DFT results

[AM05] K₄Ca₄BiAs₃ in I4mm (remark: doubtful): hole mass (harmonic mean over directions) = 4.180 m_e
[HISS] HfWO₅ in Amm2 (remark: doubtful): hole mass (harmonic mean over directions) = 2.513 m_e
[SOGGA] CsTlCuAgBr₃Cl in P1: hole mass (harmonic mean over directions) = 1.616 m_e
[GGA-PBEsol] Zn₂HfSnO₆ in R3 (remark: doubtful): hole mass (harmonic mean over directions) = 2.110 m_e